TiRh4 [I4/mmm, tetragonal] was studied in MACE-MPA-0 (machine-learned potential), where its shear modulus (Hill average) equals 80.54 GPa, its Young's modulus (Hill average) equals 214.8 GPa, its elastic constant C11 equals 353.8 GPa, its elastic constant C12 equals 110.9 GPa, its elastic constant C13 equals 180.9 GPa and its elastic constant C33 equals 282.7 GPa.